{"formula": "a-SiO2 (4.1 OH/nm²)", "case": "reaction O-H* + SiH(NMe2)3 → O-SiH(NMe2)2* + HNMe2 (SiH(NMe2)3 = tris(dimethylamino)silane) at a full inhibitor layer of (dimethylamino)trimethylsilane (bound by SiMe3(NMe2) + H* → SiC3H9* + C2H7N; 2.8 per nm²), less one molecule per cell,, at a gas pressure of 10 Pa, in a 1.45 nm² simulation cell", "xc": "transition-state theory on HSE06-D3(BJ)//r2SCAN+rVV10", "remark": "not checked against measurements; a higher saddle may lie on the way; an unconfirmed saddle; one patch of a glass that a learned potential made; the by-product is still bonded; the slab has a lower form; with estimated vibrations", "log10 k_r (reverse reaction, k_r in s⁻¹) at 250 °C": 7.6}